Computed values

Calculations on layered perovskite Sr2MoO4 in I4/mmm with constrained RPA (on r²SCAN's bands without spin) yield a JH (cRPA, frontier d bands) of 0.29 eV, an energy cost of moving an electron between two ions divided by the hopping broadening of its orbitals of 0.80, a cRPA U/W ratio of the frontier d bands of 0.83 and a Hubbard parameter U of the frontier d bands in the constrained random-phase approximation of 3.1 eV. Calculations on TcKO₃ in Pm3̄m with constrained RPA (on r²SCAN's bands without spin) yield a JH (cRPA, frontier d bands) of 0.27 eV, an energy cost of moving an electron between two ions divided by the hopping broadening of its orbitals of 0.50, a cRPA U/W ratio of the frontier d bands of 0.65 and a Hubbard parameter U of the frontier d bands in the constrained random-phase approximation of 2.5 eV. Calculations on NbSiSe₃ in R3̄ with constrained RPA (on r²SCAN's bands without spin) yield a JH (cRPA, frontier d bands) of 0.24 eV, an energy cost of moving an electron between two ions divided by the hopping broadening of its orbitals of 0.65, a cRPA U/W ratio of the frontier d bands of 0.81 and a Hubbard parameter U of the frontier d bands in the constrained random-phase approximation of 1.9 eV. Calculations on MoBa₂O₄ in I4/mmm with constrained RPA (on r²SCAN's bands without spin) yield a JH (cRPA, frontier d bands) of 0.27 eV, an energy cost of moving an electron between two ions divided by the hopping broadening of its orbitals of 0.79, a cRPA U/W ratio of the frontier d bands of 0.81 and a Hubbard parameter U of the frontier d bands in the constrained random-phase approximation of 2.8 eV. Calculations on V₂Ta₄Sr₅Ba₂O₂₁ in R32 with constrained RPA (on r²SCAN's bands without spin) yield a JH (cRPA, frontier d bands) of 0.41 eV, an energy cost of moving an electron between two ions divided by the hopping broadening of its orbitals of 1.30, a cRPA U/W ratio of the frontier d bands of 2.52 and a Hubbard parameter U of the frontier d bands in the constrained random-phase approximation of 3.4 eV. With constrained RPA (on r²SCAN's bands without spin), we obtain for Nb₄K₇Se₁₂ in P6̄2m a JH (cRPA, frontier d bands) of 0.21 eV, a cRPA U/W ratio of the frontier d bands of 1.23 and a Hubbard parameter U of the frontier d bands in the constrained random-phase approximation of 1.8 eV.